DFT results

SCAN run on Zn-Sc-Bi compound ZnScBi (space group No. 129) (remark: doubtful: it includes the strain energy of another functional's geometry) finished: formation energy per atom = -0.40 eV atom⁻¹
v2-sregTM run on Ni2CuSn (space group Fm-3m), +1.5% shear strain between [110] and [001] finished: mean density of states in a window of roughly ±0.2 eV centred on E_F = 0.537 states/eV per atom, average v_F = 6.245 10⁵ m/s
r²SCAN+rVV10 run on Sc2SeTe2 (space group R-3m), +2.4% biaxial strain in the (0001) plane finished: strain energy E_s = 9.613 meV atom⁻¹, average of the two in-plane principal stresses (tension taken as positive) = 2.251 GPa
PET-OMAD-S (machine-learned potential) run on barium gold hafnium selenide (BaAu2HfSe4) (space group No. 23) finished: atomic volume = 27.3 Å³ per atom
HSE run on HfZrSi4C6 (space group No. 8) (remark: doubtful: it includes the strain energy of another functional's geometry) finished: formation energy per atom = -0.12 eV atom⁻¹
DFT-LDA run on scandium thallium telluride (ScTlTe3) (space group No. 36), on the lattice of ScInTe3 finished: calculated band gap E_g = 0.00 eV
MS-PBEl run on Pd-Pt-Ni compound Pd2PtNi3 (space group No. 166) finished: mean density of states in a window of roughly ±0.4 eV centred on E_F = 0.792 states/eV per atom, spin polarization near E_F = -46.19 %, maximum local spin moment = 1.000 μ_B
PET-MAD-S 1.6 (machine-learned potential) run on Zr-Nb-Al compound ZrNbAl6 (space group No. 38) finished: K_0 = 105 GPa
optB88-vdW run on Ti2WAl2 (space group C2/m), +1.2% biaxial strain in the (001) plane finished: mean density of states in a window of roughly ±0.2 eV centred on E_F = 0.762 states/eV per atom
SevenNet-0 (machine-learned potential) run on Ca-Co-Pt-Ga compound CaCoPt2Ga4 (space group No. 166) finished: min. optical phonon freq. at Γ (imag. as negative) = -51.67 cm⁻¹
TPSS run on platinum telluride (Pt3Te2) (space group No. 155) finished: mean density of states in a window of roughly ±0.2 eV centred on E_F = 0.313 states/eV per atom
HSE06+D3 run on C2H10N2OTe3W (space group No. 14) finished: atomic volume = 14.4 Å³ per atom